With r²SCAN+D3(BJ), we obtain for 1T-titanium disulphide an elastic stiffness c44 of 15.54 GPa and a Poisson's ratio (Voigt–Reuss–Hill average) of 0.207.

Calculations on TiNb<sub>4</sub>N<sub>5</sub> (C2/m) (at 12 GPa) with DFT-LDA yield a calculated band gap of 0.0 eV.

Calculations on Au<sub>4</sub>MnNiGe<sub>2</sub>S<sub>8</sub> (Amm2) with r²SCAN yield a N(E) within ~0.4 eV of E<sub>F</sub> of 0.322 states/eV per atom, a spin polarization P close to the Fermi level of 10.97 % and a highest spin moment of any atom of 4.144 μB.

With CHGNet 0.3.0+D3(BJ) (machine-learned potential), we obtain for C20H14F4O4 (P-1) (at 2 GPa) a min. optical phonon freq. at Γ (imag. as negative) of 50.54 cm-1.

With evGW0@r²SCAN, we obtain for C<sub>16</sub>H<sub>48</sub>Ge<sub>4</sub>In<sub>2</sub>P<sub>2</sub> (P-1) a calculated E<sub>g</sub> (direct) of 6.103 eV.

Calculations on Y<sub>4</sub>Ag<sub>3</sub>Zn (P4/mmm) with DFT-LDA (remark: doubtful: it includes the strain energy of another functional's geometry) yield an E<sub>form</sub> of -0.3 eV/atom.

With r²SCAN, we obtain for Sn9Si7 (P3m1) (at 6 GPa) a unit cell dimension a of 4.142 Å, a length of lattice vector c of 27.70 Å, a crystallographic density D<sub>x</sub> of 5.104 g/cc, a mean nearest-neighbor separation of 2.511 Å, a shortest Sn nearest-neighbour distance of 2.509 Å and a maximum first-shell Sn–neighbour separation r<sub>max</sub> of 2.739 Å.

Calculations on HfSnPt2S8 (P2/m) with r²SCANh yield a calculated band gap of 1.6 eV.

Calculations on Ag<sub>7</sub>Al<sub>3</sub> (C2/m) (+1.5% shear strain between [001] and [010]) with r²SCAN yield a mean nearest-neighbor separation of 2.781 Å, a shortest Al nearest-neighbour distance of 2.768 Å and a maximum first-shell Al–neighbour separation r<sub>max</sub> of 2.982 Å.

With DD-r²SCANH, we obtain for Sr<sub>2</sub>ZnO<sub>3</sub> (P-3m1) (on the lattice of Ca2ZnO3) a calculated E<sub>g</sub> (direct) of 5.853 eV.

With SCAN+rVV10, we obtain for Cd<sub>2</sub>Be<sub>3</sub>Te<sub>5</sub> (I-4m2) a direction-averaged hole mass m<sub>h</sub> (harmonic mean) of 0.277 m_0.

Calculations on MnFe2PtNi4 (P4/mmm) with MACE-MPA-0 (machine-learned potential) yield a bulk modulus B<sub>0</sub> of 183 GPa.